* SnSi3C4 (P3m1): GFN1-xTB (tight binding) cell volume per atom 12 A^3/atom
* GaLuO3 (Cm): vdW-DF-cx (remark: doubtful: the cells may differ in a second way, such as a distortion that only some of them made, so their differences needn't come from the stated change) cell volume per atom 12 A^3/atom